1. cubic BaPdIn(001) surface [P2<sub>1</sub>3, cubic], 10.7 Å thick film: hybrid DFT (HSE06) work function 3.12 eV
2. monoclinic BaSrLaO<sub>3</sub> [C2/c, monoclinic]: TM (remark: doubtful: it includes the strain energy of another functional's geometry) mixing energy relative to Ba<sub>2</sub>LaO<sub>3</sub> and Sr<sub>2</sub>LaO<sub>3</sub> in the Immm structure 7.043 meV atom⁻¹
3. HfPdNiAl [P-3m1], neutral Pd-on-Hf antisite, 32-atom cell: HISS electronic DOS in a window of about ±0.4 eV centered on the Fermi energy 0.396 states/eV per atom
4. tetragonal LaYSbO<sub>2</sub> [I4mm, tetragonal]: rev-vdW-DF2 electronic DOS in a window of about ±0.4 eV centered on the Fermi energy 0.160 states/eV per atom